At the LDA level, a 2D sheet of GaTe (constrained to the GaSe lattice) shows a calculated E_gap of 0.83 eV.
Measurements on CaSnO3 (orthorhombic perovskite) find a band gap of 4.4 eV. At the HSE06@PBE level, cubic CaSnO3 shows a calculated E_gap of 3.06 eV.